crystal & symmetry & system & theory & result \\
\hline
tetragonal InNi$_{5}$P & P4/mmm, No. 123 & (001) face, top layer 2 Ni, then P and, on the other side, top layer NiIn, then 2 Ni & r²SCAN & averaged surface energy E$_{surf}$ 1.78 J/m²; mean direction-averaged surface stress (tensile positive) 2.8 N/m \\
tetragonal Ga$_{3}$CuAs$_{2}$Se$_{2}$ & P-4m2, No. 115 & C at the As position, in the growth that favours it most & r²SCAN with HSE06 band edges & formation energy for E$_{F}$ in the middle of the band gap 1.73 eV \\